[HSE] alpha-quartz GeO2 (P3121), Cu migration by the interstitial mechanism, path: the lowest for long-range travel along one line, charge +2 (remark: a rival form or path lies close; not checked against measurements): migration volume (positive if pressure raises the barrier) = 2.8 Å³
[GGA-PBEsol] sinoite (Si2N2O), S_i diffusion, path: the lowest for long-range travel along one line, charge 0 (remark: a rival form or path lies close; not checked against measurements): migration volume (positive if pressure raises the barrier) = 11.4 Å³, slope of the migration barrier with tensile biaxial strain in the (001) plane = -221 meV/%, slope of the migration barrier with tensile strain under uniaxial stress along [100] = -169 meV/%
[r²SCAN] cubic InP (F-43m, no. 216), Ar_i diffusion, path: the lowest for long-range travel, charge 0 (remark: a rival form or path lies close; this method missed its lab check): migration volume (positive if pressure raises the barrier) = 5.3 Å³, slope of the migration barrier with tensile biaxial strain in the (001) plane (minimum over orientations) = -42 meV/%, slope of the migration barrier with tensile biaxial strain in the (001) plane (maximum over orientations) = -10 meV/%, slope of the migration barrier with tensile strain under uniaxial stress along [110] (minimum over orientations) = -57 meV/%, slope of the migration barrier with tensile strain under uniaxial stress along [110] (maximum over orientations) = 28 meV/%